DFT results

Q: What does TASK on r2SCAN geometries give for Si3Ge (space group P-4m2) in which Ti replaces 2.08% of the Si atoms (7.5×10²⁰ cm⁻³) (ordered alloy, periodic array of neutral dopants, site beside 2 Si and 2 Ge, at the undoped r2SCAN lattice, no spin-orbit coupling) (remark: not checked against measurements)?
A: The energy of the conduction valley at 0.33 of the way from Γ to Z relative to the band edge in the undoped host is 0.254 eV.